DFT results

Q: What does PET-MAD-S 1.6 (machine-learned potential) give for ZrTi2MoN4 (R3m) (+2.4% biaxial strain in the (10-10) plane)?
A: The energy relative to the unstrained cell is 13.72 meV/atom and the mean in-plane stress, positive in tension is 8.784 GPa.

Q: What does MACE-MPA-0 (machine-learned potential) give for rhombohedral Hf5SnN8 (R-3m)?
A: The bulk modulus is 176 GPa.

Task: estimate the PET-OMAD-S (machine-learned potential) result for hexagonal PdLi (P-6m2) ((10-10)-plane biaxial strain: +3%).
Answer: energy relative to the unstrained cell 11.18 meV/atom and mean in-plane stress, positive in tension 3.830 GPa

Task: estimate the GGA-PBE result for hexagonal ordered W0.5Mo0.5Te2 (P-6m2).
Answer: mean electron mass 0.47 electron masses

Task: estimate the GGA-PBE result for triclinic Fe2OsSi2P10 (P-1).
Answer: largest spin moment on one atom 0.000 μB

Task: estimate the HSE06@PBE result for SnSiO4 (P21/c) (-1.2% biaxial strain in the (001) plane).
Answer: theoretical smallest direct gap 4.228 eV

Q: What does GGA-PBEsol give for rhombohedral ordered Sn0.1Si0.4Ge0.5 (R3m) (uniaxial strain ε = +0.8% along [0001])?
A: The density of states within about 0.2 eV of the Fermi level is 0.077 states/eV per atom, the energy relative to the unstrained cell is 0.569 meV/atom and the uniaxial stress, positive in tension is 1.103 GPa.

Q: What does GGA-PBEsol give for CoGe (R-3m) (+1% biaxial strain in the (11-20) plane, other dimensions held)?
A: The mean distance to the nearest neighbour is 2.453 Å, the shortest distance from Ge to its first shell of neighbours is 2.453 Å and the longest distance from Ge to its first shell of neighbours is 2.461 Å.

Q: What does GGA-PBEsol give for monoclinic lithium iridate (C2/m)?
A: The lattice constant a is 9.887 Å, the lattice constant b is 5.970 Å, the lattice constant c is 5.255 Å, the density is 5.526 g/cm³, the mean distance to the nearest neighbour is 1.875 Å and the β of the conventional cell is 100.1 °.

Q: What does GGA-PBE give for Sn7Si5 (C2) (remark: doubtful: it includes the strain energy of another functional's geometry)?
A: The energy of formation is 0.1 eV per atom.

Q: What does GGA-PBEsol give for orthorhombic CuYOS (Pmm2) (+2.4% biaxial strain in (001), no Poisson relaxation)?
A: The mean distance to the nearest neighbour is 2.200 Å, the shortest distance from S to its first shell of neighbours is 2.377 Å and the longest distance from S to its first shell of neighbours is 2.377 Å.

Q: What does rigid-ion Morse (force field) give for tetragonal ordered BaZr0.5Ti0.5O3 (P4/mmm) (uniaxial strain ε = +2% along [001])?
A: The volume is 14 Å³ per atom.